Calculations on polar orthorhombic (Pca21) ZrO2 with Sr on 6.25% of the cation sites and compensating vacancies on 3.12% of the O sites, with the dopants filling adjacent cation planes in turn, normal to the polar phase's c axis (stress-free, Zr30Sr2O62 cell, uniform polarization reversal with the polar and spacer layers swapping roles) with LDA (remark: not checked against measurements) yield an activation barrier for ferroelectric switching of 66.4 meV per formula unit, an energy offset of the reversed-polarization state from the starting state, without dopant migration of 55.5 meV per formula unit and a spontaneous polarisation along c, taken as half the switched charge of 46.5 μC/cm². With RPBE, we obtain for O₂ on the bare rhodium (111) surface (adsorbed as the whole molecule, 1.01 per square nanometre) a d_min(O_ads-Rh_surf) of 1.99 Å. Calculations on B2 ScZn (Pm3̄m) (at the r2SCAN equilibrium geometry) with PBEsol yield an average carrier speed at the Fermi level of 4.16 ×10⁵ m/s. With B2GP-PLYP-D3(BJ)//ωB97X-D3(BJ), we obtain for the gas-phase dissociative electron attachment e⁻ + GeCl(NMe2) → GeCl + NMe2⁻ (remark: not checked against measurements) a thermodynamic threshold (T = 0 K) of 2.95 eV. With PBEsol on r²SCAN+rVV10 geometries, we obtain for Sr dopant on the Al sublattice at the (112̄0)-plane 180° domain wall in wurtzite AlN (armchair IDB, charge state q = -1, defect coverage of 1 per 107 Å² of domain wall) (remark: not checked against measurements; uncorrected for its images' field, which can attract the wall) an energy difference between the two domains (absolute value) of 0.000 eV. With r²SCAN-D4/SMD//B3LYP-D4, we obtain for aqueous Ge–Ge hydrolysis of the germanium model cluster Ge(GeH₃)₂(OH)–GeH₃ (microsolvated by 3 additional waters, in pure water, direct adduct-free channel) (remark: this method missed its lab check; rough, as its top isn't a saddle; ωB97M-V's barriers for Ge and SiGe are far above those from measured etch rates) a ΔG‡(25 °C, largest rise from reactants or any earlier minimum) of 141.9 kJ/mol and a log10(k_Eyring/s⁻¹) per bond at 25 °C in pure water of -12.1. With transition-state theory with Eckart tunneling on ωB97M-V//ωB97X-D3(BJ), we obtain for the gas-phase reaction Hf(CH3O)3Cp + SiH3NHSiH3 → Hf(N(SiH3)2)(CH3O)3 + CpH (second reactant: a molecular model of an imide bridge; surface modeled: silicon nitride) (remark: not checked against measurements) a log10 of the reaction efficiency k/k_coll at 100 °C in the high-pressure limit of -21.0, a log10 of the reaction efficiency k/k_coll at 200 °C in the high-pressure limit of -18.2, a log10 of the reaction efficiency k/k_coll at 300 °C in the high-pressure limit of -16.2 and a log10 of the reaction efficiency k/k_coll at 400 °C in the high-pressure limit of -14.8. Calculations on a vacancy on O's site in alpha-Ga2O3 (R-3c) (neutral, 1e20 defects/cm³, averaged over directions) with HSE06 (partly with r²SCAN force constants) + T-matrix and Boltzmann transport (remark: the same calculation in r2SCAN missed its lab check; may not be converged in the phonon mesh; the change in the bonds probably reaches beyond the atoms calculated; a lower structure may have been missed; this charge state may not be the stable one) yield a reduction in lattice thermal conductivity at 300 K of 13 % and a 300 K thermal resistivity rise due to defects of 10 m K/kW. With rev-vdW-DF2, we obtain for the band of the Mo-C stretch of C bonded to Mo and O (the higher in wavenumber of 2 such; one mode per cell) at the reacting site after the step Mo(CO)6 → Mo(CO)5* + CO on β-Si₃N₄(0001) surface terminated with 6.0 NH₂ and 6.0 NH per nm² (A_cell = 1.5 nm²) (remark: not checked against measurements; the product may have lower forms) an IR intensity per cell with the field normal to the surface of 0.1 km/mol. With optB88-vdW//rev-vdW-DF2, we obtain for the dissociation of adsorbed CH₂NH₂ into adsorbed CH₂ and NH₂ on Si-terminated C49 TiSi₂(021) (lattice parameters a < c < b) (remark: the same calculation in rev-vdW-DF2 missed its lab check) a barrier height from the adsorbed reactant to the transition state of 1.49 eV. Calculations on the reaction SiH2Cl2 → SiH2Cl* + Cl* on bare Ge(100), with buckled dimers (p(2×2)) (1.28 nm² cell) with r²SCAN+rVV10 yield a d_TS(Si–Ge) of the bond formed in the reaction of 2.79 Å, a d_TS(Cl–Ge) of the bond formed in the reaction of 2.55 Å, a d_TS(Si–Cl) of the bond cleaved in the reaction of 2.23 Å, a lower bound on the imaginary frequency of the transition state of 95 cm^-1 and a ΔE_ZPE of the transition state with respect to the isolated reactants of 0.00 eV. With HSE06-D3(BJ)//r²SCAN+rVV10, we obtain for the reaction Hf(acac)3* + F* + Sn(acac)2(g) → Hf(acac)4* + SnF(acac)(g) at the added Hf atom (originally bonded to 6 F) on (100) surface of HfF₄ with one extra HfF₄ unit (A = 1.52 nm² per surface cell) (remark: not checked against measurements; a state may be metastable; crowded by its periodic images) a ligand uptake energy (negative = exothermic) of 0.55 eV. With r²SCAN+rVV10, we obtain for fluorinated wz-ZnO(101̄0) (11.9 F/nm²) with adsorbed H₂O₂ (adsorbed as the whole molecule, 0.75 per square nanometre) (remark: the surface is metastable, as it has a lower form) a d_min(O_ads-Zn_surf) of 2.15 Å, a shortest H-bond donated by the adsorbate (O–H···O, H···acceptor distance) of 1.54 Å, a maximum adsorption-induced O–H bond length change of 0.062 Å and a largest change in oxygen-oxygen bond length on adsorption of 0.005 Å. Calculations on the Si-Cl cleavage reaction between the HF₂⁻ anion and halogen-etched silicon in aqueous media (cluster model: Si(SiH₃)₃-Cl) (3 extra explicit H2O, [etchant] = 1 M, direct route, no adduct) with DLPNO-CCSD(T)/CBS//B3LYP-D4 plus ωB97M-V/SMD solvation (remark: this method missed its lab check; rough, as its top isn't a saddle) yield a Gibbs free energy barrier at 25 °C (largest rise from the reactants or any preceding minimum, including off-path minima) of 63.7 kJ/mol and a per-bond log10 TST rate (rate in s⁻¹) for 1 M etchant at T = 25 °C of 1.6. Calculations on acetylacetone (enol) adsorbed on AlN(0001), with NH2 on three in four of the top Al atoms and NH3 on the rest (adsorbed as the whole molecule, 1.00 per square nanometre) with ωB97M-V//r²SCAN+rVV10 (remark: not checked against measurements; the slab has an unscreened polarization field) yield an adsorption energy, defined as E(adsorbate/surface) − E(surface) − E(free adsorbate) of -0.67 eV. Calculations on the conversion of aqueous [Hg(H₂O)₆]²⁺ to [Hg(C₂H₃N₃)(OH)(H₂O)]⁺ with uptake of one C₂H₂N₃⁻ and loss of 4 H₂O (ligand, in any protonation state: 1,2,4-triazole) with r²SCAN-D4/SMD//B3LYP-D4 with no outer waters (remark: the same calculation in ωB97M-V/SMD missed its lab check; the method's mean absolute error on like measurements is 8.8 log units) yield a common logarithm of the equilibrium binding constant at 25 °C of 23.2. With ωB97M-V//ωB97X-D3(BJ), we obtain for the gas-phase ion-pair formation e⁻ + MoCl5(SMe) → MoCl5⁻ + SMe⁺ + e⁻ (remark: not checked against measurements; far from the other functionals; spin-contaminated) a thermodynamic threshold (T = 0 K) of 5.52 eV. With HSE06, we obtain for O at the As position in GaAs (gallium monoarsenide) (charge 0, spin 1/2, about C3v symmetry, nucleus: As with 4 Ga at 2.45 to 2.46 Å, 6.21 Å from the atom with the most spin, mean of 3 alike) (remark: this charge is never the stable one) a quadrupole coupling constant e²qQ/h of ⁷⁵As of -1.39 MHz, a net spin within the atom's Voronoi cell of 0.017 electrons, a N_s↑ − N_s↓ in the atom's PAW sphere of 0.003 electrons and an atomic p spin population ρ_p (PAW sphere) of 0.008 electrons. Calculations on Mo(CO)6 adsorbed on a full inhibitor layer of pyrrole (bound by pyrrole → C4H4N* + ½ H2; 4.7 per nm²) on clean (110) facet of W (slab cell with a surface area of 1.48 nm²) with optB88-vdW//r²SCAN+rVV10 (remark: not checked against measurements) yield a molecular adsorption energy (negative if bound) of -0.80 eV. With PBEsol, we obtain for GaN (wurtzite), Mg content 16.7% and Ti content 16.7% of cation sites ((0001) film, ε_xx = ε_yy = 0%, single SQS cell (Ga₃₂Mg₈Ti₈N₄₈), single ferroelectric domain) (remark: not checked against measurements) a C11 of 286 GPa, a C12 of 127 GPa, a C13 of 106 GPa, a C33 of 274 GPa and a C44 of 75 GPa. Calculations on polar orthorhombic (Pca21) ZrO2 with Ge on 6.25% of the cation sites and uncompensated vacancies on 1.56% of the O sites (stress-free, one quasi-random Zr30Ge2O63 cell, uniform polarization reversal with the polar and spacer layers swapping roles) with PBEsol (remark: the same calculation in r2SCAN+rVV10 missed its lab check; real films switch at far lower fields) yield an E_c,int from the path's maximum slope, forward direction of 6.9 MV/cm and an intrinsic coercive field from the maximum slope of the switching path, backward of 4.6 MV/cm. With rev-vdW-DF2, we obtain for the reaction Nb(Cp)* → Nb(cyclo[CCHCHCHCH])* + H* on Si-terminated NbSi2(10-12) (remark: this method missed its lab check; the barrier may be too low, as DFT didn't follow the whole path) a barrier height from the adsorbed reactant to the transition state of 1.55 eV. Calculations on one Pd atom on free-standing 1H-MoS₂ single layer with one column of S (upper and lower) substituted by O with RPBE on r²SCAN+rVV10 geometries (remark: the same calculation in r2SCAN+rVV10 missed its lab check; a site away from the opening is lower) yield an E_ads at the most favorable site, referenced to the isolated atom, positive for binding of 1.30 eV and a relative energy of the deepest site (zero: adatom on pristine sheet) of 0.22 eV. Calculations on co-substituted antipolar Pbca-HfO₂ with Gd at a cation fraction of 3.12% and F at an anion fraction of 1.56% (stress-free, Hf₃₁GdO₆₃F SQS supercell, one configuration) with LDA (remark: not checked against measurements) yield a total energy difference with respect to the polar Pca2_1 polymorph of -17.1 meV per formula unit.